DFT results

r²SCAN+SOC predicts that HfNbV intermetallic in #74 has a magnetic anisotropy constant of 1.79 MJ/m³ and a magnetic anisotropy energy of 0.61 meV per magnetic atom.
r²SCAN+SOC predicts that CaLaNi$_{10}$ intermetallic in #47 has a magnetic anisotropy constant of 0.56 MJ/m³, a magnetic anisotropy energy of 0.057 meV per magnetic atom, a magnetic anisotropy field of 4.7 T, a magnetic hardness parameter of 2.81 and a bound on the energy product of 18 kJ/m³.